DFT results

LiS8 (P-1), at 6 GPa by rVV10 -> lattice constant a 4.925 Å, lattice constant b 6.178 Å, lattice constant c 5.975 Å, density 2.639 g/cm³, mean distance to the nearest neighbour 1.967 Å, shortest distance from S to its first shell of neighbours 1.908 Å